Q: What does HSE12 give for PdTa2 in Fmmm, No. 69?
A: The theoretical band gap is 0.00 eV.

Task: estimate the SCAN+rVV10 result for a K-on-Ba substitution in CuBa2N2 in I4/mmm, No. 139 (sublattice concentration 1/10) (remark: doubtful: it includes the strain energy of another functional's geometry).
Answer: substitution energy 2.22 eV

Q: What does PBEsol give for a neutral vacant Ni site in Zn2Ni6C in Fm-3m, No. 225 (calculated in a cell of 36 atoms)?
A: The density of states within about 0.4 eV of the Fermi level is 0.470 states/eV per atom.

Q: What does HSE06+D3(BJ) give for a neutral vacant Se site (site 1 of 2) in Pt2S2SeTe in Cm, No. 8 (36-site supercell, all Δμ = 0 relative to the elemental phases) (remark: doubtful: it includes the strain energy of another functional's geometry)?
A: The formation energy is 2.48 eV.

Task: estimate the HSEsol result for a (11-20)-oriented surface of PdVS2 in P-6m2, No. 187 (9.2 Å thick film).
Answer: density of states within about 0.2 eV of the Fermi level 0.401 states/eV per atom

Q: What does r2SCAN give for a neutral vacant Zn site (site 1 of 3) in Zn6S5Se in P31m, No. 157 (calculated in a cell of 36 atoms)?
A: The mean outward shift of the defect site's first shell of neighbours is -0.024 Å and the largest shift of a host atom is 0.072 Å.

Q: What does r2SCAN give for a (100)-oriented surface of InRh2La2 in P4/mbm, No. 127 (7.6 Å thick film)?
A: The work function is 2.17 eV.

Q: What does r2SCAN give for Ga2Ti5C3 in R-3m, No. 166?
A: The lattice constant a is 3.074 Å and the lattice constant c is 47.39 Å.

Task: estimate the BEEF-vdW result for the (101) surface of Ag9Cu in P4/mmm (11.3 Å film).
Answer: density of states within about 0.2 eV of the Fermi level 0.290 states/eV per atom

Task: estimate the BEEF-vdW result for the (11-20) surface of TlAsTe2 in R3m (6.2 Å film) (remark: doubtful: it includes the strain energy of another functional's geometry).
Answer: surface energy 0.24 J/m2

Task: estimate the PBEsol result for Sn3Rh2RuMg3 in P-62m, No. 189 (remark: without LO-TO splitting).
Answer: highest zone-center phonon frequency 277 cm-1

Q: What does optB86b-vdW give for a (110)-oriented surface of Mg2SeTe in I-42d, No. 122 (17.5 Å thick film)?
A: The ionization energy is 6.03 eV.